1. ethylbenzene adlayer on Mo(111), 1.55 nm² cell, PhEt: ethylbenzene: r²SCAN+rVV10//rev-vdW-DF2 (remark: not checked against measurements) E_ads per adsorbate at 0.6 nm⁻² (average, negative = bound) -2.39 eV, E_ads per adsorbate at 1.9 nm⁻² (average, negative = bound) -2.50 eV, E_ads per adsorbate at 2.6 nm⁻² (average, negative = bound) -1.91 eV, E_ads per adsorbate at 3.9 nm⁻² (average, negative = bound) -1.21 eV
2. NH3-covered Al-terminated RuAl(100), slab cell with a surface area of 1.07 nm²: optB88-vdW//rev-vdW-DF2 (remark: not checked against measurements) E_ads per adsorbate at 0.9 nm⁻² (average, negative = bound) -0.92 eV, E_ads per adsorbate at 3.7 nm⁻² (average, negative = bound) -0.82 eV
3. adsorbed N(CH3)3 on the Al/Rh-terminated (110) surface of RhAl, slab cell with a surface area of 1.01 nm²: rev-vdW-DF2 (remark: not checked against measurements) E_ads per adsorbate at 1.0 nm⁻² (average, negative = bound) -1.03 eV, E_ads per adsorbate at 2.0 nm⁻² (average, negative = bound) -0.93 eV, E_ads per adsorbate at 3.0 nm⁻² (average, negative = bound) -0.70 eV
4. adsorbed CO on the N/Ti-terminated (100) surface of TiN, slab cell with a surface area of 1.07 nm²: RPBE//rev-vdW-DF2 (remark: not checked against measurements; the surface itself rearranges; a forced packing, past saturation) E_ads per adsorbate at 14.9 nm⁻² (average, negative = bound) 0.39 eV
5. an adlayer of NH3 on Ru(10-15), 1.35 nm² cell: rev-vdW-DF2 (remark: at best metastable in rev-vdW-DF2; the program warned about an electronic state) E_ads per adsorbate at 8.9 nm⁻² (average, negative = bound) -0.64 eV
6. Ir(111) slab with an AlF adsorbate layer, slab cell with a surface area of 1.03 nm²: rev-vdW-DF2 (remark: not checked against measurements) E_ads per adsorbate at 1.0 nm⁻² (average, negative = bound) -3.39 eV, E_ads per adsorbate at 3.9 nm⁻² (average, negative = bound) -3.67 eV, E_ads per adsorbate at 7.8 nm⁻² (average, negative = bound) -3.63 eV, E_ads per adsorbate at 11.6 nm⁻² (average, negative = bound) -3.45 eV, E_ads per adsorbate at 12.6 nm⁻² (average, negative = bound) -3.31 eV, E_ads per adsorbate at 13.6 nm⁻² (average, negative = bound) -3.22 eV
7. Cu(111) slab with a N(CH3)3 adsorbate layer, slab cell with a surface area of 0.9 nm²: r²SCAN+rVV10//rev-vdW-DF2 E_ads per adsorbate at 1.1 nm⁻² (average, negative = bound) -1.06 eV, E_ads per adsorbate at 2.2 nm⁻² (average, negative = bound) -0.88 eV
8. an adlayer of PF3 on Rh(111), 1.01 nm² cell: r²SCAN+rVV10//rev-vdW-DF2 (remark: a forced packing, past saturation; the slab's lower magnetic state isn't used) E_ads per adsorbate at 7.0 nm⁻² (average, negative = bound) -1.67 eV